crystal; case; theory; remark; result
amorphous In-Ga-Zn oxide (In:Ga:Zn = 2:1:1); H on metal at an O vacancy holding two H (charge +2); LAK on r²SCAN geometries; "such values missed their lab check, which had only other elements; a learned potential made the glass; some sites include a lasting rearrangement of the glass"; "²H C_Q magnitude (mean of 8 sites) 0.050 MHz; smallest ²H NMR quadrupolar coupling magnitude C_Q in a set of 8 sites 0.027 MHz; largest ²H NMR quadrupolar coupling magnitude C_Q in a set of 8 sites 0.086 MHz; 1σ spread in the magnitude of C_Q(²H) across 8 sites 0.025 MHz"
Cl diffusion along the coherent interface of Rh(111) with Ru(0001); matched at 1:1 surface cells, rotated by 0°, Ru strained by -0.6% and -0.6%; GGA-PBEsol; "the same calculation in r2SCAN missed its lab check; an idealized interface"; "relative energy of substitutional Cl, referenced to the most stable Cl state there 0.00 eV; relative energy of the substitutional Cl–vacancy pair on Rh sites, referenced to the most stable Cl state there 0.74 eV; excess energy of interstitial or interstitialcy Cl over the most favorable Cl state there 2.53 eV"